DFT results

## 3C-SiC, substitutional La on the C site (La$_{\mathrm{C}}$), charge state +3, off-center La, free-carrier scattering neglected
r2SCAN + T-matrix and Boltzmann transport results
remark: this method missed its lab check on dopants that give free carriers; the defect's scattering is probably a little low; may not be converged in the phonon mesh
lattice thermal conductivity at 300 K for a defect concentration of 1 × 10¹⁷ cm⁻³: 500 W/m-K
κ$_L$ at 300 K with 1 × 10¹⁸ defects/cm³: 465 W/m-K
300 K lattice thermal conductivity at a defect density of 1E19 cm-3: 330 W/m-K
lattice contribution to the thermal conductivity at 300 K with 1 × 10²⁰ defects per cm³: 133 W/m-K